Rh (space group Fm-3m), free-standing 1.76 nm thick (111) film, 8 atomic layers, with 8 F atoms/nm² adsorbed in an ordered layer on the top face, 300 K, current along [1-21] by r²SCAN (remark: not checked against measurements; for the clean film: the relaxation wasn't fully converged; for the clean film: magnetic here, unlike the bulk, perhaps spuriously; for the clean film: its moments are unsure; for the clean film: functionals differ widely on its moments) => ballistic conductance relative to the clean film along the same crystal direction 0.920
monoclinic HfO2, W substitutional on Hf, charge -2, spin 1, about C1 symmetry, nucleus: O with 2 Hf at 2.01 to 2.04 Å and 1 W at 2.05 Å, 2.05 Å from the atom with the most spin by PBEsol on HSE06 geometries (remark: this charge is never the stable one) => ¹⁷O hyperfine coupling (Axx + Ayy + Azz)/3 -2.07 MHz, ¹⁷O dipolar hyperfine coupling T (A∥ = a_iso + 2T) 3.76 MHz, ¹⁷O CQ 1.64 MHz, N↑ − N↓ in the atom's Voronoi cell 0.108 electrons
the reaction MoO2Cl2(g) + 5 SiH2Cl2(g) → MoSi2(s) + 3 SiCl2(g) + 6 HCl(g) + 2 H2O(g) by ωB97M-V with measured sublimation enthalpies and rev-vdW-DF2's formation energy of the solid (remark: this method missed its lab check) => ΔH(298 K) of reaction 4.64 eV
SiH4* → SiH3* + H* on Mo(110) already carrying 3.6 × 10¹⁴ Br adatoms/cm², 1.12 nm² cell by rev-vdW-DF2 => breaking Si-H bond distance at the TS 1.90 Å, modulus of the imaginary harmonic frequency of the transition structure on a rigid slab 370 cm-1, net charge on the adsorbate at the saddle point (Bader partitioning) -0.68 e, ZPE(TS) − ZPE(reactant state) -0.02 eV
Ru (space group P63/mmc), Zn on Ru's site at the coherent twin boundary on (10-11) by r²SCAN => q_Bader(Zn), tighter site in the fault plane 0.27 e, first-neighbour distance of Zn at the tighter site in the fault plane 2.556 Å, zinc Bader net charge away from the fault (bulk-like site) 0.32 e, dNN(Zn) far from the fault 2.669 Å, V_rel (far from the fault) 0.3 Å^3
an isolated pair of neutral As and I atoms, lowest electronic state found, classical scattering by the repulsive part of the potential, by centre-of-mass energy by scalar-relativistic MP2 (remark: not checked against measurements) => transport cross-section σtr at E = 100 eV 5.03 Å², transport cross-section σtr at E = 300 eV 3.12 Å²
Ba-doped polar orthorhombic ZrO2 (Pca2₁) with Ba on 3.12% of cation sites and charge-compensating vacancies on 1.56% of O sites, (001) film at -3% biaxial strain, one quasi-random Zr31BaO63 cell, uniform polarization reversal with the polar and spacer layers swapping roles by HSE06 on r²SCAN+rVV10 geometries => calculated E_gap (at the transition state) 5.27 eV
Cl/Si(100)-(2×1) with Cl-Si-Si-Cl dimers, etch step Cl2(g) → Cl (on a further Si) + Cl (on a further Si), with the surface's Si-Si parted (the first reaction of Cl2 near the C-Si back bond of (*Si)2CCl2; once the site has reacted with 1 Cl2; C in place of the reacting Si atom), 1.18 nm² cell by r²SCAN+rVV10 (remark: includes the strain of a crowded layer; so low a frequency is only rough) => lower bound for the imaginary wavenumber at the transition state 91 cm-1